Calculated properties

crystal	space group	system	theory	remark	result
YRuIrSi2	I-4m2	-	PET-OMat-S (machine-learned potential)	-	formation energy -1.03 eV per atom
MgZnSn2P3Sb	P1	-	HSE06	-	highest zone-centre vibration of the computed cell 363.6 cm⁻¹; energy of mixing from Zn2Sn2P3Sb and Mg2Sn2P3Sb in the C2 structure 6.491 meV/atom
Al5AsSb4	I-4m2	-	r2SCAN	without LO-TO splitting	highest zone-center phonon 351 cm⁻¹
Pb4SeTe3	Pmmm	-	HSE06	-	formation energy -0.49 eV per atom
AuPS2	Cm	+0.8% uniaxial strain along [001]	PET-OMAD-S+D3(BJ) (machine-learned potential)	without LO-TO splitting	highest zone-center phonon 625 cm⁻¹
LaPdIn2Si	Imm2	-	HSE06	-	elastic Debye temperature 282.1 K
ZrRh2	P63/mmc	on the lattice of NbRh2	r2SCAN	-	resistivity times mean free path, ρλ (along c) 9.842 10⁻¹⁶ Ω m²
CdAl3N	Pm-3m	-	HISS	-	volume 13.9 Å³ per atom
CsScC2S6	R-3	on the lattice of CsAlC2S6	PBEsol	without LO-TO splitting	highest zone-center phonon 915 cm⁻¹
NaGeCl3	R3c	+2.25% biaxial strain in the (0001) plane	GAM	-	lowest optical phonon at the zone centre (negative if imaginary) 44.25 cm⁻¹; mean electronic relative permittivity 2.764; long-wavelength refractive index (mean over directions) 1.663; birefringence (extraordinary less ordinary index) -0.034
ScSbO4	C2/m	-	r2SCAN	-	static dielectric constant 10.3
Ti4NiAu	P4/mmm	-	HSE06	-	formation energy -0.32 eV per atom